At the LAK on r²SCAN geometries level, an In atom (with a share of the trapped electrons; neighbours O at 2.13, 2.21, 2.24, 2.27 and 2.47 Å; nearest metal In at 2.84 Å; 5.51 Å from the defect) at an O vacancy holding one H (charge -1; as H on metal; the missing O was bonded to 1 In, 1 Ga and 2 Zn; nearest metals Zn at 1.6 Å, Zn at 1.9 Å, Ga at 2.2 Å, In at 2.6 Å and Ga at 3.0 Å) in amorphous InGaZnO4 (cooled at 3 K/ps) (remark: such values missed their lab check, which had only other elements; a learned potential made the glass; metals trap two of the electrons, and in HSE06 such forms are almost never as stable as charge +1; the sign means little, as η is near 1) shows a quadrupole coupling C_Q of ¹¹⁵In of 249 MHz and a field-gradient asymmetry η of 0.96.